DFT results

An In atom (with a share of the trapped electrons; neighbours O at 2.21, 2.24, 2.31 and 2.33 Å; nearest metal In at 3.16 Å; 3.2 Å from the defect) at interstitial H (charge -1; as a hydroxyl; nearest metals Zn at 2.2 Å, Zn at 2.4 Å, Zn at 2.5 Å, Zn at 2.5 Å and Zn at 2.6 Å) in amorphous ternary oxide containing indium and zinc in a mole ratio of 1 to 2 was studied in LAK on r2SCAN geometries (remark: such values missed their lab check, which had only other elements; a learned potential made the glass; it may ionize in a larger cell; metals trap two of the electrons, and in HSE06 such forms are almost never as stable as charge +1; includes a lasting rearrangement of the glass), where its C_Q(¹¹⁵In) equals 155 MHz and its EFG asymmetry parameter η equals 0.84.
Within r2SCAN+rVV10, the etch step (*C)SiF3 + HF(g) + H2O(g) → *CH + H2O(g) + SiF4(g) (HF breaking the last Si-C back bond, with H2O as the proton's relay; once the site has reacted with 2 HF) on H-covered 4H-SiC(0001) with one adatom bound to each topmost Si (in-plane cell area of 0.98 nm²) (remark: on the hexagonally stacked one of this polytype's two terraces) is found to have an E<sub>HOMO</sub> − E<sub>vac</sub> of the slab before reaction of -6.46 eV and a lowest unoccupied orbital energy of the initial slab on the absolute vacuum scale of -3.65 eV.
Within r2SCAN meta-GGA, a Zn atom (bonded to 4 O; 3.32 Å from the defect) at an O vacancy with one H 3.9 Å away (charge -1; as H on metal; the missing O was bonded to 4 Zn; the metals nearest to the vacant site are Zn at 1.6 Å, Zn at 1.8 Å, Zn at 1.9 Å, Zn at 2.1 Å and Zn at 2.9 Å) in amorphous Ga-Zn oxide (Ga:Zn = 1:2) (remark: such values missed their lab check; a learned potential made the glass; it may ionize in a larger cell; metals trap two of the electrons, and in HSE06 such forms are almost never as stable as charge +1; the sign means little, as η is near 1) is found to have a ⁶⁷Zn quadrupole coupling C_Q (eQV_zz/h) of 30.9 MHz and an EFG asymmetry parameter η of 0.90.
gaseous IrCp(CO)(thf) (name: carbonyl(cyclopentadienyl)(tetrahydrofuran)iridium) was studied in r2SCAN-D4//ωB97X-D3(BJ) (remark: not checked against measurements), where its ionisation energy (vertical) equals 6.02 eV, its adiabatic IP equals 5.84 eV, its adiabatic EA (anion relaxes to weakly associated fragments) equals 0.95 eV and its anion vertical detachment energy (anion consists of loosely bound fragments) equals 1.99 eV.